r2SCAN+rVV10 run on zero-bias MIM junction of FE Hf0.5Zr0.5O2(001) (Pca2_1) with W(110) on both sides, 8 cation planes thick, ordered alloy, bcc W strained to fit the film, abrupt single-domain model, polarization counted from cubic fluorite, with Ru in place of the metal of the electrode's first plane at its top interface, polarized toward the top interface, planes counted from the interface that the polarization points away from (remark: not checked against measurements; an electrode reconstructed) finished: mean cation Bader charge in cation plane 7 = 2.66 e, mean cation Bader charge in cation plane 8 = 2.39 e
one-shot HSE06 on r2SCAN+rVV10 orbitals and geometries run on freestanding ZrO2 membrane with (011) faces and 8 cation layers, derived from the polar oIII polymorph (Pca2_1), polarization along c, +P face with 1 extra O²⁻ and −P face short of 1 O²⁻, per 38 Å² surface cell (remark: not checked against measurements; the bare film is only metastable; it may have no barrier to the lower form; only metastable) finished: change in ionisation energy from the bare film (from the bulk band edge, mean of both faces) = 0.31 eV
harmonic transition-state theory on r2SCAN+rVV10//rev-vdW-DF2 run on the reaction Si(CH3)3(OCH(CH2N(CH3)2)(CH3))* → Si(CH3)2(OCH(CH2N(CH3)2)(CH3))* + CH3* on Cu(111) (remark: the same calculation in rev-vdW-DF2 missed its lab check on barriers) finished: log10 of the forward rate constant in s⁻¹ (200 °C) = -5.5, log10 of the forward rate constant in s⁻¹ (300 °C) = -2.6, log10 of the forward rate constant in s⁻¹ (400 °C) = -0.6, log10 of the backward rate constant in s⁻¹ (300 °C, per site at unit coverages) = -1.6, log10 of the reaction probability per collision from the gas (300 °C) = -10.8
optB88-vdW//rev-vdW-DF2 run on CH3CH2O adsorbed on Rh(111) precovered with 1.9 (Cp) per nm², 1.57 nm² cell (remark: the same calculation in rev-vdW-DF2 missed its lab check on clean surfaces) finished: formation energy (against CH4(g), H2O(g) and H2(g)) = 1.24 eV
RPBE//r2SCAN+rVV10 run on bare wurtzite ZnO(10-10), etch step CF3I(g) → CF3 (on 1 O) + I (on 2 Zn) (CF3I breaking its C-I bond), 1.34 nm² cell (remark: not checked against measurements) finished: activation barrier (from the adsorbed state) = 1.81 eV, transition-state energy (relative to the separated reactants) = 1.57 eV, reverse barrier = 3.39 eV
ωB97X-D3(BJ) run on gaseous PdCl2(tmeda)⁺, doublet, cation of: dichloro(tetramethylethylenediamine)palladium finished: Pd-Cl distance (center to ligand) = 2.301 Å, Pd-N distance (center to ligand) = 2.049 Å, Cl-Pd-Cl angle = 67 degrees, smallest Cl-Pd-N angle = 103 degrees, largest Cl-Pd-N angle = 170 degrees, N-Pd-N angle = 86 degrees
PBEsol (partly with r2SCAN force constants) + T-matrix and Boltzmann transport run on bixbyite In2O3 [Ia-3], Sc on In's site, C2-symmetric In site, charge +2, no free-carrier scattering, 1e20 defects/cm³ (remark: the same calculation in r2SCAN missed its lab check on dopants that give free carriers; the defect's scattering is probably a little low) finished: reduction of the lattice thermal conductivity at 300 K = 12 %, added thermal resistivity at 300 K = 11 m K/kW
GGA-PBEsol run on O diffusion along the coincidence interface of Cu(111) with C-terminated 3C-SiC(-1-1-1), 13:9 lattice match, 13.9° rotation, strains of -1.4% and -1.4% in SiC (remark: the same calculation in r2SCAN missed its lab check; an idealized interface) finished: energy of the substitutional O above the most stable state of O there = 0.00 eV, energy of the interstitial O above the most stable state of O there = 0.32 eV
HISS run on rutile SnO2 [P42/mnm], S on O's site, net spin 0 μB at charge +6 and 1 μB at charge +5, in a metastable form at charge +5 (remark: it has rearranged away from the named sites; one charge is never the lowest (negative U); the same atoms are lower as another defect; an unsure charge correction) finished: mass-weighted displacement ΔQ between the charge states (+6/+5) = 6.37 amu^½ Å, largest displacement of an atom between the charge states (+6/+5) = 0.64 Å
HSE run on rutile GeO2 [P42/mnm], vacancy of O next to a vacancy of O, charge +1, spin 1/2, about C2h symmetry, nucleus: O with 3 Ge at 1.87 to 1.88 Å, 4.36 Å from the atom with the most spin, mean of 4 alike finished: principal ¹⁷O hyperfine value (smallest in size) = -4.27 MHz, principal ¹⁷O hyperfine value (middle in size) = -4.31 MHz, principal ¹⁷O hyperfine value (largest in size) = -6.53 MHz, core-polarization part of the isotropic ¹⁷O hyperfine coupling = 0.46 MHz
HSE06 on r2SCAN geometries run on AlSb (F-43m) at 6.25% O occupancy of the Sb site (1.1×10²¹ O atoms per cm³), periodic neutral dopants, r2SCAN+rVV10 lattice of the undoped material, dopant site symmetry 3m, SOC not included (remark: not checked against measurements; one dopant per cell can't show mixed charge states) finished: number of free carriers per dopant in the host's bands = 0.00
rev-vdW-DF2 run on bare CoSi2(111), ending in a Si-Co-Si trilayer, ordered monolayer of the thiol C4H10S (R-SH → RS* + ½ H2, R = butyl) (remark: this kind of calculation missed its lab check) finished: packing density with the lowest energy per molecule (out of 3.28, 4.1 and 5.47) = 3.28 molecules/nm²
HSE06 on r2SCAN+rVV10 geometries run on P21/c monoclinic phase of HfO2 with Sc dopants at 12.5% of cation sites and charge-neutralizing O vacancies at 3.12% of sites, polar-phase (111) in-plane lattice, ε∥ = +2%, this phase in its lowest-energy epitaxial orientation, single quasirandom Hf28Sc4O62 supercell (remark: not checked against measurements) finished: calculated band gap (counting any defect levels) = 5.18 eV
RPBE//r2SCAN+rVV10 run on bare AlN(000-1)-2×2 surface with Al adatoms, reaction Al(CH3)3(g) → Al(CH3)2* + CH3* (dissociative adsorption; Al(CH3)2 goes to the N rest atom and CH3 to the Al adatom) at an adatom and the nearest rest atom (bare Al and bare N), 1.00 nm² simulation cell (remark: not checked against measurements; other bonds change too) finished: reaction energy (from the separated reactants to the product) = -4.51 eV
r²SCAN run on beta-trisilicon tetranitride [P6_3/m], interstitial carbon, q = -2 finished: distance from C to Si (the 3rd nearest Si) = 1.83 Å, stretching force constant between C and Si (the 3rd nearest Si) = 14.9 eV/Å²
r2SCAN+rVV10//rev-vdW-DF2 run on elementary step *AlH(N(CH3)3) → *AlH + *N(CH3)3 on the Al termination of Ni2Al3(10-11) (remark: the same calculation in rev-vdW-DF2 missed its lab check) finished: activation barrier from the adsorbed reactant = 0.86 eV
GGA-PBEsol run on a 6-atom Nb cluster on θ-TaN(0001), with a full layer of NH in the places of the next N, lowest heaped or upright form (remark: an idealized termination) finished: shortest Nb-Nb distance within the cluster = 2.41 Å, shortest distance to a surface N atom = 2.06 Å, net Bader charge on the cluster = 2.43 e, net Hirshfeld spin moment on the cluster = 0.0 μB, adhesion energy against the free cluster frozen in this shape (positive if bound) = 8.19 eV
LAK on r2SCAN geometries run on InGaZnO4 (R3m) with Pb on 6.25% of the Zn sites (7.7×10²⁰ cm⁻³), crystal with Ga and Zn in separate layers, periodic array of neutral dopants, at the undoped r2SCAN lattice, site symmetry m, no spin-orbit coupling (remark: not checked against measurements) finished: shift of the valence band edge on doping (aligned at the host's cores) = -0.040 eV, spectral weight kept by the valence band edge = 93 %, share of the valence band edge on Pb = 0.2 %
ωB97M-V/C-PCM//B3LYP-D4 run on the aqueous reaction H2O + GeF3(NH2) → NH3 + GeF3(OH), undissociated molecules at 1 mol/L in pure water, no explicit solvent (remark: checked against only a few measurements) finished: Gibbs energy of reaction at 25 °C = -6.5 kJ/mol
r2SCAN+rVV10 run on amorphous InGaZnO4, reaction Ga-O + HCl → Ga-Cl + H-O of one molecule with one Ga-O bond, at one 1.87 Å bond picked as typical, with the attacked Ga bonded to 5 O, and the leaving O to 1 Ga, 2 Zn and 1 In at angles of 103°, 106° and 131° to the bond (remark: a learned potential made the glass; the molecule falls apart with no barrier; the attacked bond doesn't fully break) finished: calculated gap of the cell at Γ (in the product) = 1.12 eV
HSE run on interstitial carbon near the interface between nitrided SiO2 and 4H-SiC(11-20), 7.3 Å into the 4H-SiC from interface 2, bonded to 1 C + 2 Si at charge +2, bonded to 1 C + 3 Si at charge -2, Fermi level at the VBM of 4H-SiC, against graphite (remark: one site in one model; not checked against measurements) finished: formation energy (charge +2) = 4.15 eV, formation energy (charge +1) = 5.03 eV, formation energy (charge 0) = 6.56 eV, formation energy (charge -1) = 9.16 eV, formation energy (charge -2) = 12.01 eV
PBE0-D3(BJ) on r2SCAN+rVV10 geometries run on glassy Y2O3, reaction Y-O + NH3 → Y-NH2 + H-O of one molecule with one Y-O bond, one typical site: 2.21 Å bond, attacked Y with 6 O neighbors, leaving O with 4 Y neighbors, angles to the bond 94°, 106° and 132° (remark: barely checked against measurements; a learned potential made the glass; other bonds change too; probably about 0.2 eV too low, to judge by coupled cluster on molecules; the search is unsure in glasses with a metal; the highest of 2 saddles; the attacked bond doesn't fully break; includes a lasting rearrangement of the glass) finished: transition-state energy (relative to the free gas and the empty glass) = 1.82 eV
LAK on r2SCAN geometries run on amorphous In-Ga-Zn oxide (In:Ga:Zn = 1:1:4), O atom (bonded to 1 Ga and 3 Zn; 3.31 Å from the defect) at an O vacancy with one H 3.8 Å away (charge -1; as H on metal; the missing O was bonded to 1 In, 1 Ga and 2 Zn; the metals nearest to the vacant site are Zn at 1.6 Å, In at 1.6 Å, Zn at 2.1 Å, Zn at 2.4 Å and Ga at 2.9 Å) (remark: such values missed their lab check; a learned potential made the glass; it may ionize in a larger cell; metals trap two of the electrons, and in HSE06 such forms are almost never as stable as charge +1; the sign means little, as η is near 1) finished: quadrupole coupling C_Q of ¹⁷O = -2.21 MHz
harmonic transition-state theory on RPBE//rev-vdW-DF2 run on the reaction Ir(CH2CHCH2)(CO)3* + O* → Ir(CO)3* + CH2CH(CH2)O* on Ir(211) precovered with 7.7 O per nm², 1.82 nm² cell (remark: an adsorbed state may be short-lived; it may split as it lands; an earlier saddle may be higher; may be too fast, as any rise to the separated fragments isn't counted) finished: log10 of the forward rate constant in s⁻¹ (200 °C, per site at unit coverages) = 3.4, log10 of the forward rate constant in s⁻¹ (300 °C, per site at unit coverages) = 5.2, log10 of the forward rate constant in s⁻¹ (400 °C, per site at unit coverages) = 6.4
G0W0@ωB97X-D3(BJ)//ωB97X-D3(BJ) run on gaseous GaMe2(NEt2), name: (diethylamido)dimethylgallium (remark: not checked against measurements) finished: binding energy of occupied level 20 (counted from the highest, with levels of like energy grouped) = 25.2 eV, binding energy of occupied level 21 (counted from the highest, with levels of like energy grouped) = 27.2 eV
harmonic transition-state theory on r2SCAN+rVV10//rev-vdW-DF2 run on the reaction Ti(CH3)Cl3* → Ti(CH3)Cl2* + Cl* on Si-terminated C54-TiSi2(111) precovered with 17.6 Ti per nm², 1.36 nm² cell (remark: the same calculation in rev-vdW-DF2 missed its lab check on clean surfaces' barriers; the program warned about an electronic state; it may split as it lands; may be too fast, as any rise to the separated fragments isn't counted) finished: log10 of the forward rate constant in s⁻¹ (200 °C) = 10.2, log10 of the forward rate constant in s⁻¹ (300 °C) = 10.6, log10 of the forward rate constant in s⁻¹ (400 °C) = 11.0
r2SCAN+rVV10 run on clean Pt(111) surface, surface Pt atom (bonded to 9 Pt, and to C of the adsorbate; 0.2 Å above the adsorbate-free surface's top heavy atom) beside reacted SiMe3(NHSiMe3) (split into C5H16NSi2 (on Pt) and CH3 (on Pt)), coverage = 0.94/nm2 (remark: other products may be lower) finished: shortest bond length Pt-Pt = 2.73 Å, longest bond length Pt-Pt = 2.92 Å, bond length Pt-C (to the adsorbate) = 2.07 Å
PBE0-D3(BJ)/SMD//B3LYP-D4 run on aqueous oxidation of the Si-H bond of Si(OH)3-H by peracetic acid with HF, nonconcerted oxidation, 3 additional explicit H₂O, 1 M preformed etchant complex (remark: this method missed its lab check) finished: Gibbs energy barrier at 25 °C (largest rise from the reactants or any minimum reached first) = 80.2 kJ/mol, log10 of the Eyring rate per bond in s⁻¹ (25 °C, 1 mol/L of preassociated etchant) = -1.3
GGA-PBEsol run on Ta [Im-3m], randomly placed Nb atoms on Ta sites, 6.0 per 100 lattice sites finished: density of states at the Fermi level = 1.2 states/(eV atom)
DD-PBE0 run on interstitial H in amorphous In-Sn oxide (In:Sn = 9:1), 153-atom sample no. 3, Fermi level at the conduction band minimum, against ½H2 (remark: a learned potential made the glass; the activation energy is too high, to judge by measurements on In-Ga-Zn oxides) finished: lowest formation energy plus long-range migration barrier (charge +1) = 0.04 eV
transition-state theory on RPBE//r2SCAN+rVV10 run on α-cristobalite SiO2(101) with 4.9 single silanols per nm², reaction O-WCl4* + NH3 → O-WCl3(NH2)* + HCl (co-reactant's ligand exchange; following O-H* + WCl5 → O-WCl4* + HCl; the grafted W is bonded to one O and one OH of the surface), 1.63 nm² cell (remark: r2SCAN+rVV10 missed its lab check on barriers; a lower path may exist; the saddle may be that of another motion) finished: log10 of the rate constant of crossing the barrier in s⁻¹ (from the adsorbed state, 100 °C) = 0.5, log10 of the rate constant of crossing the barrier in s⁻¹ (from the adsorbed state, 200 °C) = 3.4, log10 of the rate constant of crossing the barrier in s⁻¹ (from the adsorbed state, 300 °C) = 5.4, log10 of the rate constant of crossing the barrier in s⁻¹ (from the adsorbed state, 400 °C) = 6.8
PBEsol with a finer k-mesh on r2SCAN+rVV10 geometries run on short-circuited RuAl(110)/Hf0.5Zr0.5O2(001)/RuAl(110) capacitor with a ferroelectric Pca2_1 film, 8 cation planes thick, ordered alloy, CsCl-type RuAl strained to fit the film, abrupt single-domain model, polarization counted from cubic fluorite, with 1/2 N added for each outermost cation at its top interface (remark: not checked against measurements) finished: energy difference between the polarities (polarized up minus down) = -0.32 J/m²